Calculated properties

Crystal	Case	Method	Remark	Result
monoclinic HfO2	Sr replacing Hf (Sr_{Hf}), overall spin moment 2 μB when the defect charge is +2, 1 μB when it is +1, metastable arrangement when it is +1	HSE06 + one-dimensional multiphonon theory	the host also self-traps holes; such values missed their lab check badly, and real capture can be far faster	direct multiphonon capture cross-section at 300 K (hole capture at charge +1) 1.2e-18 cm²; direct multiphonon capture cross-section at 150 K (hole capture at charge +1) 3.5e-20 cm²; direct multiphonon capture cross-section at 450 K (hole capture at charge +1) 7.1e-18 cm²; direct multiphonon capture coefficient at 300 K (hole capture at charge +1) 8.1e-12 cm³/s; activation energy of the capture cross-section near 300 K (hole capture at charge +1) 0.12 eV
alpha-Al2O3	interstitial Au (Au_{i}), spin-polarized, total moment 1 μB at charge state 0 and 0 μB at charge state -1	HSE06 + one-dimensional multiphonon theory	one charge is never the lowest (negative U); one vibration describes it poorly; depends on where the coupling is taken; such values missed their lab check badly, and real capture can be far faster	direct multiphonon capture cross-section at 300 K (electron capture at charge 0) 4.9e-17 cm²; direct multiphonon capture cross-section at 150 K (electron capture at charge 0) 4.1e-17 cm²; direct multiphonon capture cross-section at 450 K (electron capture at charge 0) 8.1e-17 cm²; direct multiphonon capture coefficient at 300 K (electron capture at charge 0) 9.3e-10 cm³/s; activation energy of the capture cross-section near 300 K (electron capture at charge 0) 0.02 eV